Simulation summary

With r2SCAN meta-GGA, we obtain for B$_3$C$_{17}$ (R-3) a bulk modulus of 352 GPa.

With r2SCAN meta-GGA, we obtain for LiFe$_5$As$_4$ (C2/m) a bulk modulus of 95 GPa.